Simulation summary

We ran ωB97X-D3(BJ) on the precursor complex in the gas-phase ligand metathesis of Mo(CH₂CHCH₂)₄ with Zn(C₂H₅)₂ giving Mo(CH₂CHCH₂)₃(C₂H₅) and Zn(CH₂CHCH₂)(C₂H₅) (singlet) and found that its Zn-C distance (bond that the reaction forms) is 2.82 Å and its Zn-C Mayer bond order (bond that the reaction forms) is 0.15.